Calculated properties

RuInO$_4$, (001) film, roughly 8 angstroms thick, using the ordered phase's crystallographic axes / GGA-PBEsol (remark: not the ground state) / density of states within about 0.2 eV of the Fermi level 0.332 states/eV per atom / spin polarisation near the Fermi level -60.95 % / largest spin moment on one atom 1.268 μB
Ni$_5$Ge [C2/m, no. 12], (100) face, 7.4 Å thick layer / HSE (remark: doubtful: the run may have ended in a false, metastable or unconverged electronic or spin state) / density of states within about 0.2 eV of the Fermi level 0.305 states/eV per atom / spin polarisation near the Fermi level -14.70 % / largest spin moment on one atom 0.900 μB
Sc$_2$Mn$_3$Ge [P6$_3$/mmc, no. 194], (10$\bar{1}$0) face, 4.2 Å thick layer / HSE / density of states within about 0.2 eV of the Fermi level 0.439 states/eV per atom / spin polarisation near the Fermi level 5.66 % / largest spin moment on one atom 3.953 μB
CuAl$_4$ [I4/mmm, no. 139] / r2SCAN+rVV10 / density of states within about 0.2 eV of the Fermi level 0.321 states/eV per atom
Zr$_4$AgZn [P4/mmm, no. 123], (110) face, 6.9 Å thick layer / GGA-PBEsol / density of states within about 0.2 eV of the Fermi level 1.357 states/eV per atom
tantalum ditelluride (TaTe$_2$) [P$\bar{6}$m2, no. 187], sheet, N = 2 layers / LDA / density of states within about 0.2 eV of the Fermi level 0.925 states/eV per atom
NiWP$_2$ [P6$_3$/mmc, no. 194] / HSE / density of states within about 0.2 eV of the Fermi level 0.186 states/eV per atom
TiMo$_2$Al [F$\bar{4}$3m, no. 216], (110) face, 11.0 Å thick layer / WC / density of states within about 0.2 eV of the Fermi level 0.756 states/eV per atom
GdOs2Si2 [I4/mmm], (100) surface, 4.1 Å film / r²SCAN / density of states within about 0.2 eV of the Fermi level 0.638 states/eV per atom / spin polarisation near the Fermi level 31.12 % / largest spin moment on one atom 6.775 μB
Hf$_2$TaMoSi$_2$ [Pmn2$_1$, no. 31], (100) face, 5.3 Å thick layer / r2SCAN+SOC / density of states within about 0.2 eV of the Fermi level 0.795 states/eV per atom
Y$_3$MnAl$_3$Ge$_2$ [P$\bar{6}$2m, no. 189], (10$\bar{1}$0) face, 6.0 Å thick layer / HISS (remark: not the ground state) / density of states within about 0.2 eV of the Fermi level 0.223 states/eV per atom / spin polarisation near the Fermi level -52.28 % / largest spin moment on one atom 4.164 μB
Ag$_3$Cu [P4/mmm, no. 123], (110) face, 8.0 Å thick layer / WC (remark: doubtful) / density of states within about 0.2 eV of the Fermi level 0.362 states/eV per atom
AgCu3Al3 [R3m], (11-20) surface, 6.9 Å film / GGA-PBEsol / density of states within about 0.2 eV of the Fermi level 0.387 states/eV per atom
SnGe$_3$ [R$\bar{3}$, no. 148], (10$\bar{1}$0) face, 9.0 Å thick layer / r²SCAN (remark: doubtful) / density of states within about 0.2 eV of the Fermi level 0.277 states/eV per atom
BaScAu [P4/nmm, no. 129], (100) face, 12.0 Å thick layer / GGA-PBEsol / density of states within about 0.2 eV of the Fermi level 1.510 states/eV per atom
Mg3Rh2Zn4 [C2/m], (100) surface, 16.6 Å film / HSE / density of states within about 0.2 eV of the Fermi level 0.262 states/eV per atom
Ti$_6$C$_3$O$_2$ [C2/m, no. 12], (110) face, 4.3 Å thick layer / TM / density of states within about 0.2 eV of the Fermi level 0.795 states/eV per atom
HfCoSi [Pnma, no. 62], (010) face, 7.6 Å thick layer / r2SCAN+rVV10 / density of states within about 0.2 eV of the Fermi level 0.656 states/eV per atom
Sr2PtSn6 [P-3m1], (0001) surface, 18.0 Å film / GGA-PBEsol (remark: doubtful: the cells may differ in a second way, such as a distortion that only some of them made, so their differences needn't come from the stated change) / density of states within about 0.2 eV of the Fermi level 0.599 states/eV per atom
Mg$_5$Rh$_4$Pd [P4/mmm, no. 123] / HSE / density of states within about 0.2 eV of the Fermi level 0.292 states/eV per atom
Ag7Cu [Cmmm], (100) surface, 19.4 Å film / GGA-PBEsol / density of states within about 0.2 eV of the Fermi level 0.274 states/eV per atom
Co$_3$Ni$_8$ [C2/m, no. 12], (100) face, 3.8 Å thick layer / HSEsol / density of states within about 0.2 eV of the Fermi level 0.251 states/eV per atom / spin polarisation near the Fermi level 0.71 % / largest spin moment on one atom 2.257 μB
Zr$_4$CoPt [I422, no. 97], (100) face, 9.7 Å thick layer / LDA / density of states within about 0.2 eV of the Fermi level 1.207 states/eV per atom
NpAsS [P4/nmm, no. 129] / r²SCAN / density of states within about 0.2 eV of the Fermi level 0.498 states/eV per atom / spin polarisation near the Fermi level 69.57 % / largest spin moment on one atom 3.556 μB
Ca$_2$Sc$_2$Sb$_2$P [I4/mmm, no. 139], (100) face, 9.7 Å thick layer / HSE / density of states within about 0.2 eV of the Fermi level 0.310 states/eV per atom
Ag$_3$Al [R$\bar{3}$m, no. 166] / r2SCAN+rVV10 / density of states within about 0.2 eV of the Fermi level 0.281 states/eV per atom
neptunium (Np) [P4/nmm, no. 129] / r2SCAN+SOC / density of states within about 0.2 eV of the Fermi level 2.082 states/eV per atom
YMnGe, (001) film, around 14 Å in thickness, indices relative to the ordered structure's axes, outermost Y exchanged for Ga / HSE / density of states within about 0.2 eV of the Fermi level 0.315 states/eV per atom / spin polarisation near the Fermi level -40.67 % / largest spin moment on one atom 3.830 μB
FeCoNi$_4$ [Pmm2, no. 25], (110) face, 8.0 Å thick layer / HSE / density of states within about 0.2 eV of the Fermi level 0.276 states/eV per atom / spin polarisation near the Fermi level -7.53 % / largest spin moment on one atom 3.318 μB
Ba$_2$Pd$_6$GaAl [R$\bar{3}$, no. 148], (11$\bar{2}$0) face, 10.0 Å thick layer / r²SCAN / density of states within about 0.2 eV of the Fermi level 0.385 states/eV per atom
CaNiIn$_2$, (001) film, film thickness ~8 Å / HSE / density of states within about 0.2 eV of the Fermi level 0.559 states/eV per atom
Pt3Sn2 [Pnma], (001) surface, 8.8 Å film / r²SCAN (remark: doubtful) / density of states within about 0.2 eV of the Fermi level 0.559 states/eV per atom